According to HSEsol, the (001) surface of Pd8InGa2 in Immm (18.2 Å film) has a theoretical VBM–CBM gap of 0.0 eV.
According to rev-vdW-DF2, a 2D sheet of PtSSe in #164 (2 ML) has a theoretical VBM–CBM gap of 0.6 eV.
According to HSEsol, a (11$\bar{2}$0)-oriented AlCZr$_{2}$ surface in #166 (slab thickness = 8.2 Å) has a theoretical VBM–CBM gap of 0.0 eV.
According to DFT (r2SCAN), BGa$_{3}$In$_{4}$Sb$_{8}$ in #156 has a theoretical VBM–CBM gap of 0.0 eV.
According to hybrid DFT (HSE06), GdPt2Ge2 (1 0 0) in P4/nmm (8.5 Å thick film) has a theoretical VBM–CBM gap of 0.0 eV.
According to HISS, the (010) surface of Cu2HgIn2S5 in Cm (3.9 Å film) has a theoretical VBM–CBM gap of 2.3 eV.
According to HISS, B11 AgTi has a theoretical VBM–CBM gap of 0.0 eV.
According to hybrid DFT (HSE06), a (110)-oriented CoMoTiV surface in #216 (slab thickness = 6.3 Å) has a theoretical VBM–CBM gap of 0.0 eV.